According to harmonic transition-state theory on r2SCAN+rVV10//rev-vdW-DF2, the reaction Rh(Cp)* → Rh* + (Cp)* on Rh(100) (remark: the same calculation in rev-vdW-DF2 missed its lab check on barriers) has a log10 of the forward rate constant in s⁻¹ (200 °C) of 6.9, a log10 of the forward rate constant in s⁻¹ (300 °C) of 7.7, a log10 of the forward rate constant in s⁻¹ (400 °C) of 8.3 and a log10 of the backward rate constant in s⁻¹ (300 °C, per site at unit coverages) of 3.3.